Simulation summary

DFT (r2SCAN) predicts that IrCuF6 (P-1) has a bulk over shear modulus of 1.73, a longitudinal sound speed of 3.38 km/s, a transverse sound speed of 1.93 km/s, a mean sound speed of 2.15 km/s, a Debye temperature of 278 K and a minimum lattice thermal conductivity of 0.76 W/(m K).

DFT (r2SCAN) gives Ba5Pt2O9 (P321) a bulk over shear modulus of 2.43, a longitudinal sound speed of 4.18 km/s, a transverse sound speed of 2.15 km/s, a mean sound speed of 2.41 km/s, a Debye temperature of 281 K and a minimum lattice thermal conductivity of 0.72 W/(m K).

DFT (r2SCAN) predicts that Pd2ScCaAs2 (P6_3/mmc) (remark: metallic, and in good metals electrons carry most of the heat) has a bulk over shear modulus of 2.57, a longitudinal sound speed of 4.56 km/s, a transverse sound speed of 2.31 km/s, a mean sound speed of 2.59 km/s, a Debye temperature of 288 K and a minimum lattice thermal conductivity of 0.71 W/(m K).

DFT (r2SCAN) predicts that Li4TaO5 (I4/m) (remark: metallic, and in good metals electrons carry most of the heat) has a bulk over shear modulus of 1.39, a longitudinal sound speed of 5.82 km/s, a transverse sound speed of 3.53 km/s, a mean sound speed of 3.90 km/s, a Debye temperature of 558 K and a minimum lattice thermal conductivity of 1.7 W/(m K).